AgHg₂BSe₄ (space group Pmn2₁)
functional: r2SCANh
computed E_gap: 0.97 eV

cristobalite-like GeSe₂ (space group I4̄2d), (101) slab
functional: r2SCAN+rVV10
E_surf: 0.55 J m⁻²

Cs₂SnGe₃O₉ (space group P6₃/m)
functional: r²SCAN
κ_L along the highest-κ direction at room temperature (r2SCAN, BTE): 2.36 W/(m·K)

Cu3AsS4 (space group P-43m), (111) surface
functional: r²SCAN
E_surf: 0.34 J m⁻²

Nb₃B₂ (space group P3̄m1)
functional: r2SCAN+rVV10, from the Fermi surface
average plasma frequency: 3.94 eV

Li₂IrIn₈ (space group P4/mmm), (101) slab
functional: r²SCAN
work function φ: 3.95 eV

TiV₂O₆ (space group Cm)
functional: HSE06
mean free path above which phonons carry half of the heat at room temperature (Boltzmann transport, HSE06): 60.6 nm
4ph share of the total scattering rate of heat-carrying phonons at room temperature (HSE06 phonon BTE): 6.7 %

CaCu5-type SrCu5 (space group P6/mmm), (11-20) surface
functional: r²SCAN
E_surf: 1.16 J m⁻²

AlSb(BO₃)₂ (space group R3̄)
functional: r²SCAN
mass per unit volume: 4.46 g/cm³
E_hull (compound itself excluded from the hull): 82 meV/atom
cohesive energy: 5.95 eV/atom

Zr(SO4)2 (space group Pnma)
functional: r2SCAN+rVV10, averaged at 300 K
mean hole effective mass m_h*: 6.63 m₀

MgGa₂GeN₄ (space group I4̄2m), (112) slab
functional: r²SCAN
remark: may be polar
E_surf: 2.61 J m⁻²

LiBiSi₂O₆ (space group C2/c)
functional: r2SCAN with independent particles and HSE06's gap, where absorption reaches 1 per μm
E(α = 1 μm⁻¹): 5.15 eV

Li2GeO3 (space group Cmc21), temperature: 300
functional: PBEsol
lattice thermal conductivity along the most conductive direction at room temperature from the Boltzmann transport equation with PBEsol: 15.37 W/(m·K)
orientation-averaged κ_ph at room temperature with all elements monoisotopic, from PBEsol Boltzmann transport: 12.06 W/(m·K)
four-phonon scattering fraction for heat-carrying phonons at room temperature (BTE, PBEsol): 6.1 %
thermal-conductivity-weighted median phonon mean free path Λ_50 at room temperature (Boltzmann transport, PBEsol): 45.7 nm
a-axis lattice thermal conductivity at room temperature (BTE, PBEsol): 9.10 W/(m·K)
b-axis lattice thermal conductivity κ_lat at room temperature (PBEsol, phonon BTE): 10.88 W/(m·K)

Ba₂Sn₃O₈ (space group C2/m), start: r²SCAN
functional: GW (G0W0 from r2SCAN)
computed E_gap: 4.51 eV

stannite Cu₂HgGeS₄ (space group I4̄2m)
functional: AMSET without the carriers' screening of phonons (r2SCAN's bands fitted to HSE06's, with spin-orbit coupling)
fraction of electron scattering due to polar phonons in the pure crystal at 600 K: 94 %
n-type power factor anisotropy at 600 K (AMSET, best-axis peak over worst-axis value at the same doping): 1.2
AMSET-calculated best-axis power factor (PF) at 600 K, maximized over electron concentration: 6.1 μW/(cm K²)
AMSET n-type conductivity at 600 K for n = 10¹⁹ cm⁻³: 188 S/cm
AMSET-calculated mobility at 600 K for an electron concentration of 10¹⁹ cm⁻³: 117 cm²/(V s)

Na₃SiTe₃ (space group P2₁/c)
functional: r²SCAN
net magnetic moment μ: 0.00 μ_B/atom